InP (indium(III) phosphide), complex of H at an interstitial site and a missing P atom, charge +1, spin 1/2, about Cs symmetry, nucleus: In with 4 P at 2.56 to 2.57 Å, 4.26 Å from the atom with the most spin by PBEsol on HSE06 geometries (remark: this charge is never the stable one) → atomic spin population (Voronoi partitioning) 0.015 electrons
4H-silicon carbide, complex of O at an interstitial site and a Sc-for-Si substitution, 4H polytype, charge +1, spin 1, on the quasi-cubic site of Si, about C1 symmetry, nucleus: Si with 4 C at 1.83 to 1.88 Å, 1.83 Å from the atom with the most spin, mean of 2 alike by DD-PBE0 on HSE06 geometries (remark: the ground state is unsure) → atomic spin population (Voronoi partitioning) 0.007 electrons
HfO2 (Pca21), Ti on Hf's site next to interstitial H, charge -2, spin 1/2, about C1 symmetry, nucleus: Hf with 7 O at 2.05 to 2.22 Å, 3.4 Å from the atom with the most spin by PBEsol on HSE06 geometries (remark: the electron may be partly the host's own) → atomic spin population (Voronoi partitioning) 0.005 electrons
Ge (germanium), C-vacancy complex, at the measured lattice, charge -1, spin 1/2, about Cs symmetry, nucleus: Ge with 4 Ge at 2.45 Å, 6.42 Å from the atom with the most spin, mean of 2 alike by r2SCAN on HSE06 geometries (remark: sensitive to the k-mesh) → atomic spin population (Voronoi partitioning) 0.009 electrons